Calculated properties

Q: What does HISS + transition-state theory with a kT/h prefactor give for a near-interface C dangling bond backed by three Si, SiO₂ on the polar faces of 4H-SiC, model 3 (0.8 Å into the 4H-SiC from interface 2, the C face, (000-1), of 4H-SiC against SiO2, total charge 0, reaction: C• + H2 → C-H + H) (remark: one path at one site in one model; the same calculation in HSE06 missed its lab check)?
A: The log10 of the zero-point-corrected forward rate per second (at 125 °C) is 10.6, the log10 of the zero-point-corrected forward rate per second (at 400 °C) is 11.8, the log10 of the zero-point-corrected reverse rate per second (at 125 °C) is 9.2 and the log10 of the zero-point-corrected reverse rate per second (at 400 °C) is 10.9.